VSnO4 (space group Pnc2) / DFT-r2SCAN (remark: doubtful: the gap is so narrow that the bands may be inverted) / conduction-band effective mass 1.36 m0
Sn4SSeTe2 (space group Pm) / DFT-PBE / conduction-band effective mass 0.16 m0
Cs3LuCl3Br3 (space group R3m, No. 160) / DFT-PBE / conduction-band effective mass 0.41 m0
Ba2ZrTiO6 (space group P4/mmm, No. 123), uniaxial strain ε = +4.5% along [001] / DFT-PBEsol (remark: doubtful) / conduction-band effective mass 0.66 m0
HfSn3O8 (space group Pmmm), at 3 GPa / DFT-PBEsol / conduction-band effective mass 0.20 m0
BaSnZr2O6 (space group Amm2, No. 38) / DFT-PBE / conduction-band effective mass 0.71 m0
TiSnPt2S8 (space group C2/m) / DFT-PBEsol / conduction-band effective mass 0.37 m0
Ge3SiO8 (space group C2, No. 5), +1.6% biaxial strain in (010), no Poisson relaxation / DFT-r2SCAN / conduction-band effective mass 0.52 m0
Al2PAs (space group R3m, No. 160) / PBE+D3(BJ) / conduction-band effective mass 0.32 m0
LiPSe2 (space group Cm, No. 8) / DFT-PBEsol (remark: doubtful: the gap is so narrow that the bands may be inverted) / conduction-band effective mass 0.04 m0
Zn2HfTiO6 (space group C2/m, No. 12) / RPBE+U / conduction-band effective mass 1.59 m0
KAgO (space group I4/mmm, No. 139) / DFT-PBEsol / conduction-band effective mass 0.55 m0